Germanium replacing carbon (GeC) in MAX-phase niobium gallium carbide (1-in-8 replacement) was studied in r2SCAN-L, where its mean density of states in a window of roughly ±0.4 eV centred on E$_{F}$ equals 0.467 states/eV per atom. Within r2SCAN meta-GGA, Fe2PtNi5 in Pbam is found to have a mean density of states in a window of roughly ±0.4 eV centred on E$_{F}$ of 0.655 states/eV per atom, a degree of spin polarisation around E$_{F}$ of -57.63 % and a largest atomic spin magnetic moment of 3.225 μ_B. Within HISS, iron replacing iridium (FeIr) (site 2 of 2) in Ti$_{6}$Ir$_{7}$Al$_{16}$ in Fm$\bar{3}$m, No. 225 (1-in-7 replacement) is found to have a mean density of states in a window of roughly ±0.4 eV centred on E$_{F}$ of 0.226 states/eV per atom, a degree of spin polarisation around E$_{F}$ of -8.06 %, a total spin magnetic moment of the cell of 1.819 μ_B and a largest atomic spin magnetic moment of 2.498 μ_B. Within MS-PBEl, NbMoN in P3m1, No. 156 is found to have a mean density of states in a window of roughly ±0.4 eV centred on E$_{F}$ of 0.638 states/eV per atom. Within r2SCAN meta-GGA, gallium replacing nickel (GaNi) in RhCoNiAl in I$\bar{4}$m2, No. 119 (1-in-8 replacement) (remark: doubtful: the cell's symmetry or starting geometry may have kept it from a lower structure) is found to have a mean density of states in a window of roughly ±0.4 eV centred on E$_{F}$ of 0.571 states/eV per atom, a degree of spin polarisation around E$_{F}$ of -43.25 %, a total spin magnetic moment of the cell of 19.06 μ_B and a largest atomic spin magnetic moment of 1.677 μ_B. Magnesium replacing gold (MgAu) in Ni$_{2}$AuSn$_{4}$ in R$\bar{3}$m, No. 166 (1-in-4 replacement) was studied in HSE03, where its mean density of states in a window of roughly ±0.4 eV centred on E$_{F}$ equals 0.317 states/eV per atom. A neutral missing magnesium atom (VMg) (site 5 of 5) in Mg$_{15}$Sc in P$\bar{6}$m2, No. 187 (48-atom supercell) was studied in r2SCAN meta-GGA, where its mean density of states in a window of roughly ±0.4 eV centred on E$_{F}$ equals 0.458 states/eV per atom. Within r2SCAN meta-GGA, Sc$_{4}$As$_{3}$Te in Cmmm, No. 65 is found to have a mean density of states in a window of roughly ±0.4 eV centred on E$_{F}$ of 0.291 states/eV per atom. Within r2SCAN meta-GGA, Sc$_{3}$In$_{2}$Se$_{6}$ in C2/m, No. 12 is found to have a mean density of states in a window of roughly ±0.4 eV centred on E$_{F}$ of 0.251 states/eV per atom. Within r2SCAN+SOC, a neutral missing gold atom (VAu) in AuCu$_{3}$Zn$_{4}$ in P4/mmm, No. 123 (32-atom supercell) is found to have a mean density of states in a window of roughly ±0.4 eV centred on E$_{F}$ of 0.251 states/eV per atom. Within TM, a neutral Ni-on-Co antisite (next to 4 B, 3 Co, 5 Fe and 3 Ni) in Fe3Co4NiB4 in Cmm2 (36-atom cell) is found to have a mean density of states in a window of roughly ±0.4 eV centred on E$_{F}$ of 0.732 states/eV per atom, a degree of spin polarisation around E$_{F}$ of -40.19 %, a total spin magnetic moment of the cell of 32.94 μ_B and a largest atomic spin magnetic moment of 2.241 μ_B. Within DFT (PBEsol), a neutral hafnium-on-aluminum antisite (HfAl) (site 3 of 4) in ScHf$_{2}$Al$_{9}$ in P4/mmm, No. 123 (24-atom supercell) is found to have a mean density of states in a window of roughly ±0.4 eV centred on E$_{F}$ of 0.388 states/eV per atom. Within r2SCAN+SOC, a neutral missing tantalum atom (VTa) (site 3 of 4) in Ta$_{2}$NbCN$_{2}$ in Cm, No. 8 (36-atom supercell) is found to have a mean density of states in a window of roughly ±0.4 eV centred on E$_{F}$ of 0.384 states/eV per atom. Germanium replacing silicon (GeSi) in Pd$_{4}$SiP in Fddd, No. 70 (1-in-4 replacement) was studied in r2SCAN meta-GGA, where its mean density of states in a window of roughly ±0.4 eV centred on E$_{F}$ equals 0.535 states/eV per atom. Within vdW-DF3-opt1, ruthenium replacing iridium (RuIr) in Ti$_{2}$IrSi$_{2}$ in C2/m, No. 12 (1-in-6 replacement) is found to have a mean density of states in a window of roughly ±0.4 eV centred on E$_{F}$ of 0.649 states/eV per atom. Within WC, RhPt$_{5}$In$_{2}$ in Pbam, No. 55 is found to have a mean density of states in a window of roughly ±0.4 eV centred on E$_{F}$ of 0.804 states/eV per atom. Zr3NiCu2Al3 in P31m was studied in mBEEF, where its mean density of states in a window of roughly ±0.4 eV centred on E$_{F}$ equals 0.552 states/eV per atom. Within HSE06 hybrid DFT, carbon replacing nitrogen (CN) (site 4 of 6) in HfZr$_{4}$MoN$_{6}$ in P3m1, No. 156 (1-in-24 replacement) is found to have a mean density of states in a window of roughly ±0.4 eV centred on E$_{F}$ of 0.314 states/eV per atom. Within DFT (PBEsol), Co5Pt3Ni6 in P3m1 is found to have a mean density of states in a window of roughly ±0.4 eV centred on E$_{F}$ of 1.238 states/eV per atom, a degree of spin polarisation around E$_{F}$ of -64.12 %, a G$_{H}$ of 100.5 GPa, a Hill-averaged Young's modulus of 264.7 GPa, an elastic modulus C$_{11}$ of 414.7 GPa and an elastic modulus C$_{12}$ of 175.8 GPa. TaNbW2 in F-43m was studied in r2SCAN+SOC, where its mean density of states in a window of roughly ±0.4 eV centred on E$_{F}$ equals 0.729 states/eV per atom. corundum-type Ti2O3 in R-3c was studied in GFN1-xTB (tight binding), where its mean density of states in a window of roughly ±0.4 eV centred on E$_{F}$ equals 1.625 states/eV per atom. A neutral zinc-on-indium antisite (ZnIn) in Rh$_{2}$ZnIn$_{2}$ in P4/mbm, No. 127 (30-atom supercell) was studied in DFT (PBEsol), where its mean density of states in a window of roughly ±0.4 eV centred on E$_{F}$ equals 0.398 states/eV per atom. Within r2SCAN meta-GGA, a neutral Mo-on-Ta antisite in TaNbMoP3 in Cm (36-atom cell) is found to have a mean density of states in a window of roughly ±0.4 eV centred on E$_{F}$ of 0.398 states/eV per atom. A neutral scandium-on-tin antisite (ScSn) in Sc$_{3}$Pt$_{2}$Sn$_{3}$ in P31m, No. 157 (24-atom supercell) was studied in HSE06 hybrid DFT, where its mean density of states in a window of roughly ±0.4 eV centred on E$_{F}$ equals 0.366 states/eV per atom. Within DFT (PBEsol), Pt substituting for Pd (next to 6 Cd and 3 Gd) in GdPdCd in P31m (1 in 9) is found to have a mean density of states in a window of roughly ±0.4 eV centred on E$_{F}$ of 1.004 states/eV per atom, a degree of spin polarisation around E$_{F}$ of -30.70 %, a total spin magnetic moment of the cell of 64.45 μ_B and a largest atomic spin magnetic moment of 7.016 μ_B. Within DFT (PBEsol), TiTaSn4 in I4/mcm is found to have a mean density of states in a window of roughly ±0.4 eV centred on E$_{F}$ of 0.666 states/eV per atom. PtPd$_{3}$Se$_{8}$ in C2/m, No. 12 was studied in rVV10, where its mean density of states in a window of roughly ±0.4 eV centred on E$_{F}$ equals 0.408 states/eV per atom. A neutral Zn vacancy (4-fold site) in LaZn3Si in I4mm (25-atom cell) was studied in HSE06 hybrid DFT, where its mean density of states in a window of roughly ±0.4 eV centred on E$_{F}$ equals 0.270 states/eV per atom. Within r2SCAN+D3(BJ), neutral interstitial hydrogen (H$_\text{i}$) in Chevrel-phase KMo$_{6}$S$_{8}$ (30-atom supercell) is found to have a mean density of states in a window of roughly ±0.4 eV centred on E$_{F}$ of 0.544 states/eV per atom. Lutetium replacing palladium (LuPd) in B2 PdCu in Pm$\bar{3}$m, No. 221 (1-in-16 replacement) was studied in DFT (PBEsol), where its mean density of states in a window of roughly ±0.4 eV centred on E$_{F}$ equals 0.518 states/eV per atom. Within r2SCAN+SOC, chromium replacing nickel (CrNi) in β-nickel monoaluminide (Cr doping level: 12.5%) is found to have a mean density of states in a window of roughly ±0.4 eV centred on E$_{F}$ of 0.403 states/eV per atom, a total spin magnetic moment of the cell of 1.621 μ_B, a largest atomic spin magnetic moment of 1.811 μ_B and a maximum magnitude of the site-projected orbital moment of 0.011 μ_B. Zn substituting for Al in MoRu3Al2 in P4/mmm (1 in 8) was studied in AM05, where its mean density of states in a window of roughly ±0.4 eV centred on E$_{F}$ equals 0.684 states/eV per atom.